Calculated properties

Lu–Pb pair (neutral atoms, isolated), lowest electronic state found, head-on collision, by centre-of-mass energy
functional: scalar-relativistic r2SCAN
remark: not checked against measurements; lacks spin-orbit coupling, which matters here
r_min at 1 eV: 2.189 angstrom
r_min at 3 eV: 2.071 angstrom
r_min at 10 eV: 1.841 angstrom
r_min at 30 eV: 1.580 angstrom
r_min at 100 eV: 1.281 angstrom

Re–Tl pair (neutral atoms, isolated), lowest electronic state found, head-on collision, by centre-of-mass energy
functional: scalar-relativistic Hartree-Fock
remark: not checked against measurements
r_min at 300 eV: 1.034 angstrom
r_min at 1000 eV: 0.786 angstrom
r_min at 3000 eV: 0.592 angstrom